Computed values

* Zr4NiC3 (space group P63/mmc), Cl substituting for C (site 1 of 2), 1 in 18: r²SCAN+rVV10 substitution energy 0.1 eV
* ZrNi4P2 (space group P42/mnm), Nb substituting for Zr, 1 in 4: hybrid DFT (HSE06) substitution energy 1.3 eV
* Y3Sc4N7 (space group Imm2), Si substituting for N (site 3 of 7), 1 in 14: DFT (r2SCAN) substitution energy 6.1 eV
* A15 Ta$_{3}$Pt, copper-for-platinum substitution ($\mathrm{Cu_{Pt}}$), 1 in 8: DFT (PBEsol) substitution energy 1.9 eV
* Mg2InPN4 (space group Pmn21), Ge substituting for In, 1 in 8: r²SCAN+D3(BJ)-ATM (remark: doubtful: it includes the strain energy of another functional's geometry) substitution energy 1.4 eV
* Ta2Co (space group I4/mcm), As substituting for Co, 1 in 8: DFT (r2SCAN) substitution energy -1.2 eV
* Ti2TaRu4Al (space group R3m), Nb substituting for Ta, 1 in 4: DFT (r2SCAN) substitution energy 0.3 eV
* hexagonal barium titanate (space group No. 194), phosphorus-for-oxygen substitution ($\mathrm{P_{O}}$) (site 1 of 2), 1 in 18: DFT (PBEsol) substitution energy 6.7 eV
* AgCu$_{3}$Al$_{12}$ (space group No. 69), palladium-for-copper substitution ($\mathrm{Pd_{Cu}}$) (next to 4 Ag and 8 Al), 1 in 6: hybrid DFT (HSE06) substitution energy -1.6 eV
* AgCu$_{2}$Al$_{4}$ (space group No. 107), zinc-for-copper substitution ($\mathrm{Zn_{Cu}}$) (next to 8 Al and 4 Cu), 1 in 10: DFT (LDA) (remark: doubtful: it includes the strain energy of another functional's geometry) substitution energy 0.4 eV
* LaAg5 (space group P6/mmm), Mg substituting for Ag (6-fold site), 1 in 30: DFT (r2SCAN) (remark: doubtful) substitution energy -0.1 eV
* Zn3S2Te (space group R3m), Al substituting for Zn (next to 3 S and 1 Te), 1 in 12: DFT (r2SCAN) substitution energy 1.2 eV
* Fe4Pt (space group I4/m), Ga substituting for Pt, 1 in 5: BEEF-vdW (remark: doubtful: it includes the strain energy of another functional's geometry) substitution energy 0.0 eV
* TlCdZrF$_{7}$ (space group No. 63), zinc-for-cadmium substitution ($\mathrm{Zn_{Cd}}$), 1 in 4: DFT (LDA) (remark: doubtful: it includes the strain energy of another functional's geometry) substitution energy -0.4 eV
* NaBi$_{2}$TaO$_{6}$ (space group No. 146), molybdenum-for-tantalum substitution ($\mathrm{Mo_{Ta}}$), 1 in 4: hybrid DFT (HSE06) substitution energy 3.8 eV
* Ti$_{2}$Rh$_{6}$B (space group No. 225), zirconium-for-titanium substitution ($\mathrm{Zr_{Ti}}$), 1 in 8: r²SCAN+SOC substitution energy -0.6 eV
* Ir$_{2}$ZnAl (space group No. 123), silver-for-iridium substitution ($\mathrm{Ag_{Ir}}$), 1 in 16: hybrid DFT (HSE06) (remark: doubtful: it includes the strain energy of another functional's geometry) substitution energy 1.4 eV
* Hf$_{2}$FePdCu$_{2}$Al$_{2}$ (space group No. 25), nickel-for-palladium substitution ($\mathrm{Ni_{Pd}}$), 1 in 4: BEEF-vdW (remark: doubtful: it includes the strain energy of another functional's geometry) substitution energy 0.3 eV
* Ga4NP3 (space group R3m), Se substituting for P (site 2 of 3), 1 in 12: DFT (LDA) (remark: doubtful: it includes the strain energy of another functional's geometry) substitution energy 0.0 eV
* La$_{3}$InO (space group No. 166), thallium-for-indium substitution ($\mathrm{Tl_{In}}$), 1 in 7: DFT (r2SCAN) substitution energy 0.3 eV
* Ag3PS4 (space group Pmn21), Nb substituting for Ag (site 1 of 2), 1 in 12: optB86b-vdW (remark: doubtful: it includes the strain energy of another functional's geometry) substitution energy 0.2 eV
* SrMnF$_{5}$ (space group No. 15), bromine-for-fluorine substitution ($\mathrm{Br_{F}}$) (site 1 of 3), 1 in 20: r²SCAN+rVV10 (remark: not the ground state; doubtful: it includes the strain energy of another functional's geometry) substitution energy 2.8 eV
* InGa$_{2}$AlP$_{4}$ (space group No. 82), cadmium-for-aluminum substitution ($\mathrm{Cd_{Al}}$), 1 in 4: MS0 (remark: doubtful: it includes the strain energy of another functional's geometry) substitution energy 2.5 eV
* LiMoS$_{2}$ (space group No. 2), chlorine-for-sulfur substitution ($\mathrm{Cl_{S}}$) (site 3 of 4), 1 in 24: DFT (r2SCAN) substitution energy 1.0 eV
* Sr$_{2}$PtZn$_{7}$ (space group No. 21), aluminum-for-zinc substitution ($\mathrm{Al_{Zn}}$) (site 4 of 5), 1 in 21: r²SCAN+rVV10 (remark: doubtful: it includes the strain energy of another functional's geometry) substitution energy 0.0 eV
* B20 PtAl (space group P213), Ga substituting for Pt, 1 in 16: DFT (r2SCAN) substitution energy 2.5 eV
* VMo3Ge5Si3 (space group Pm), Sb substituting for Ge (site 1 of 5), 1 in 10: rev-vdW-DF2 (remark: doubtful: it includes the strain energy of another functional's geometry) substitution energy 0.7 eV
* NbI5 (space group P21/c), Se substituting for I (site 2 of 5), 1 in 20: SevenNet-0+D3(BJ) (machine-learned potential) substitution energy 0.7 eV
* Ba$_{2}$SrTaO$_{6}$ (space group No. 14), fluorine-for-oxygen substitution ($\mathrm{F_{O}}$) (site 2 of 3), 1 in 24: r²SCAN-L (remark: doubtful: it includes the strain energy of another functional's geometry) substitution energy -3.4 eV
* SrPd$_{2}$GaSi (space group No. 129), antimony-for-silicon substitution ($\mathrm{Sb_{Si}}$), 1 in 8: r²SCAN+rVV10+SOC (remark: doubtful: it includes the strain energy of another functional's geometry) substitution energy -0.2 eV
* MgCu$_{2}$SiS$_{4}$ (space group No. 31), palladium-for-silicon substitution ($\mathrm{Pd_{Si}}$), 1 in 4: MACE-MPA-0 (machine-learned potential) substitution energy 2.7 eV
* Co$_{2}$HfSi$_{2}$ (space group No. 139), antimony-for-cobalt substitution ($\mathrm{Sb_{Co}}$), 1 in 10: hybrid DFT (HSE06) substitution energy 4.5 eV